Computed values

## FeIrAs4 in P2/m
r2SCAN results
principal EFG component Vzz at the Fe site: 6.97 ×10²¹ V/m²
iron electric field gradient (EFG) asymmetry parameter: 0.75

## CuFe(NO)(CN)5 in I4mm
r2SCAN results
principal EFG component Vzz at the Cu site: -17.4 ×10²¹ V/m²
copper electric field gradient (EFG) asymmetry parameter: 0.00
absolute value of the nuclear quadrupole coupling constant of copper: 92.5 MHz
highest zero-field quadrupole resonance frequency of the Cu nuclei: 46.2 MHz
principal EFG component Vzz at the Fe site: 8.80 ×10²¹ V/m²
iron electric field gradient (EFG) asymmetry parameter: 0.00